Computed values

| crystal | symmetry | theory | result |
|---|---|---|---|
| Sn<sub>2</sub>TeS<sub>2</sub> | Ama2 | r2SCAN+rVV10 | volume 28.0 Å³/atom |
| AgCd2GaTe4 | I-42m | r2SCAN+rVV10 | density 5.86 g/cm³; energy above competing phases 6 meV/atom; cohesive energy 2.76 eV/atom |